DFT results

DFT (r2SCAN) predicts that Al₅As₂PSb₂ (space group C2, #5) (remark: doubtful: it includes the strain energy of another functional's geometry) has an enthalpy of mixing ΔH_mix from the C2 end members Al₅As₃Sb₂ and Al₅P₃Sb₂ of 0.649 meV per atom.